the YF3 (111)–Ni (111) interface was studied in r2SCAN+rVV10 with HSE06 band edges, where its electron barrier equals 4.15 eV.